{"formula": "enol-form hfacH on a clean Cu(100) surface", "case": "adsorbed without dissociation, 0.99/nm²", "xc": "rev-vdW-DF2", "shortest C(adsorbate)-Cu(surface) bond length [Å]": 2.02}